compound; system; functional; remark; segregation energy from the same sort of site in bulk NiSi (negative if bound) (most stable site) [eV]
B on the Si site at the (110) twin boundary in MnP-type NiSi; 1.47 solute atoms per nm²; r2SCAN meta-GGA; not checked against measurements; -0.39